When a vacancy of Hf next to a vacancy of O in monoclinic HfO2 (P21/c) is calculated with PBE0 (remark: v_Hf–v_O(-4) may not be converged; v_Hf(-4) may not be converged), the pairing energy (energy cost of separating the pair) for (V_{Hf}–V_{O})′′′′ from V_{Hf}′′′′ + V_{O}× is 0.32 eV.